crystal	space group	method	result
ordered In0.75Ga1.25O3	Ia-3d, no. 230	r2SCAN meta-GGA	ρ_calc 6.62 g/cm^3; E_compound − E_competing phases 44 meV per atom; cohesive energy (E_coh) 4.73 eV per atom
Bi31TcAs16S31Cl	Pm, no. 6	r2SCAN+rVV10	ρ_calc 7.15 g/cm^3; E_compound − E_competing phases 46 meV per atom; cohesive energy (E_coh) 3.18 eV per atom; N(E_F) 0.00 per eV per atom
Nb2PtS6	P-3m1	r2SCAN meta-GGA	ρ_calc 5.11 g/cm^3; E_compound − E_competing phases 42 meV per atom; cohesive energy (E_coh) 4.95 eV per atom; N(E_F) 0.42 per eV per atom
TiV2O4	P1	r2SCAN meta-GGA	ρ_calc 4.96 g/cm^3; E_compound − E_competing phases 86 meV per atom; cohesive energy (E_coh) 6.32 eV per atom; N(E_F) 0.25 per eV per atom